DFT results

amorphous InGaZnO4 (cooled at 270 K/ps), O atom (neighbours Ga at 1.87 Å (which has 4 O), In at 2.15 Å (4 O), In at 2.21 Å (6 O), In at 2.54 Å (6 O); 3.45 Å from the defect) at an O vacancy holding one H (charge 0; as H on metal; the missing O was bonded to 1 In, 1 Ga and 2 Zn; nearest metals Ga at 1.8 Å, Zn at 1.9 Å, Zn at 2.2 Å, In at 2.4 Å and Zn at 3.4 Å); HSE06 on r2SCAN geometries (remark: not checked against measurements; a learned potential made the glass; it may ionize in a larger cell; this form is never the stable one in HSE06); one-third of the trace of the ¹⁷O hyperfine tensor: -66.1 MHz; ¹⁷O hyperfine principal value (smallest in magnitude): -57.6 MHz; principal value of A(¹⁷O) with the second-largest magnitude: -58.1 MHz; ¹⁷O hyperfine coupling A_zz (largest-magnitude principal value): -82.6 MHz
amorphous oxide of In and Ga in the atomic ratio 3:1, O atom (neighbours In at 2.15 Å (which has 5 O), In at 2.20 Å (4 O), In at 2.22 Å (6 O), In at 2.40 Å (6 O); 3.27 Å from the defect) at an O vacancy holding one H (charge 0; as H on metal; the missing O was bonded to 2 In and 1 Ga; nearest metals In at 2.0 Å, Ga at 2.2 Å, Ga at 2.9 Å, In at 3.3 Å and In at 3.6 Å); HSE06 on r2SCAN geometries (remark: not checked against measurements; a learned potential made the glass; it may ionize in a larger cell; this form is never the stable one in HSE06); one-third of the trace of the ¹⁷O hyperfine tensor: -112 MHz; ¹⁷O hyperfine principal value (smallest in magnitude): -102 MHz; principal value of A(¹⁷O) with the second-largest magnitude: -103 MHz; ¹⁷O hyperfine coupling A_zz (largest-magnitude principal value): -131 MHz